Simulation summary

DD-r²SCAN gives an oxygen interstitial (O_i) in monoclinic HfO2 (total spin moment of 1 μB in the -1 charge state and 0 μB in the -2 charge state) (remark: one charge is never the lowest (negative U); such values missed their lab check) a relaxation energy (charge -1, from the geometry of charge -2) of 1.63 eV, a Huang Rhys factor (charge -1, from the geometry of charge -2) of 56, an effective phonon energy (charge -1, along the -1/-2 configuration coordinate) of 25 meV, a relaxation energy (charge -2, from the geometry of charge -1) of 1.97 eV, a Huang Rhys factor (charge -2, from the geometry of charge -1) of 64 and an effective phonon energy (charge -2, along the -1/-2 configuration coordinate) of 28 meV.